At the DFT-r2SCAN level, an Irᵢ center in monoclinic HfO₂ [P2₁/c] (net magnetization 1 μB (q = +4), 0 μB (q = +3)) (remark: an unsure charge correction; such energies were too low in their lab check) shows a vertical emission energy if radiative (electron capture at charge +4) of 3.55 eV.